r2SCAN+rVV10 predicts that acetone adsorbed on amorphous HfO2 with 6.7 OH per nm² (1.19 nm² cell) (remark: not checked against measurements; one patch of a glass that a learned potential made) has a molecular adsorption energy (negative if bound) of -1.06 eV.